Calculated properties

PBEsol gives a single Fe atom adsorbed on Si(111) with a monolayer of Cl (one atop each top-layer Si atom) (remark: the same calculation in r2SCAN+rVV10 missed its lab check on metal adatoms; the adatom is metastable, as it's lower once it enters or rearranges the surface) an adatom binding energy relative to the free atom (negative = bound) of -3.878 eV.